First-principles data

r²SCAN-L run on VCo2Pt (space group P4/mmm) (remark: doubtful) finished: energy of formation = -0.26 eV per atom
rVV10 run on C20H10N2 (space group P-1, No. 2) finished: mean electron mass = 3.03 electron masses
B3PW91 run on K2HfHF5 (space group Amm2, No. 38), P = 8 GPa finished: onset of strong absorption (10 per μm) = 7.471 eV, reflectance at 589 nm = 5.208 %, refractive index at 589 nm = 1.591, extinction coefficient at 589 nm = 0.000, refractive index at 193 nm = 1.766, extinction coefficient at 193 nm = 0.000
PBEsol+D3(BJ) run on C4Br4S3 (space group P-1), on the lattice of C4Cl4S3 finished: calculated band gap = 0.78 eV
DFT-r2SCAN run on MnCoNi14 (space group Amm2, No. 38), -1.2% uniaxial strain parallel to [010] finished: net moment = 0.98 μB per atom
DFT-PBEsol run on TaMo6Cr (space group Cm, No. 8) finished: density of states within about 0.4 eV of the Fermi level = 0.598 states/eV per atom, highest zone-centre vibration of the computed cell = 269.4 cm⁻¹, energy relative to the Cmmm order = -4.963 meV/atom
TM run on In4Al2N3As3 (space group P3m1, No. 156) (remark: doubtful: it includes the strain energy of another functional's geometry) finished: energy of formation = 0.01 eV per atom
DFT-r2SCAN run on V4CuNi3 (space group Fmm2, No. 42), under biaxial strain of -0.75% in the (001) plane finished: longest distance from Cu to its first shell of neighbours = 2.669 Å, strain normal to the (001) plane = 0.647 %
DFT-PBEsol run on Ag4CuIn (space group F-43m) finished: volume = 18.2 Å³ per atom
DFT-HSE06 run on Ba4SnGe3O12 (space group P1, No. 1), under biaxial strain of -2% in the (001) plane finished: lattice constant a = 4.417 Å, lattice constant b = 5.761 Å, lattice constant c = 13.45 Å, density = 5.232 g/cm³, mean distance to the nearest neighbour = 1.940 Å, shortest distance from Ge to its first shell of neighbours = 1.706 Å
OFR2 run on Ni2AuTe6 (space group P-31m, No. 162) finished: volume = 23.4 Å³ per atom
MACE-MPA-0 (machine-learned potential) run on LaHO2 (space group P2_1/m, No. 11) finished: volume = 13.7 Å³ per atom
DFT-PBEsol run on LaTaP2 (space group R-3m, No. 166) finished: density of states within about 0.2 eV of the Fermi level = 0.360 states/eV per atom, mean Fermi velocity = 4.522 10⁵ m/s, shear modulus (Hill average) = 67.77 GPa, Young's modulus (Hill average) = 172.8 GPa, elastic constant C11 = 208.6 GPa, elastic constant C12 = 67.87 GPa
WC run on CsNa2TaSe3S (space group Cm, No. 8) (remark: doubtful: it relaxed to a cell whose proportions differ from the given one's by over 8%) finished: energy of formation = -1.15 eV per atom
HISS run on CoPdAu2In (space group P3m1, No. 156), +1% uniaxial strain parallel to [0001] finished: density of states within about 0.4 eV of the Fermi level = 0.326 states/eV per atom, largest spin moment on one atom = 2.057 μB, energy relative to the unstrained cell = 0.884 meV/atom, uniaxial stress, positive in tension = 1.341 GPa
DFT (LDA) run on C7H11NO4 (space group P2_1, No. 4), P = 4 GPa finished: hole mass (harmonic mean over directions) = 2.111 m_e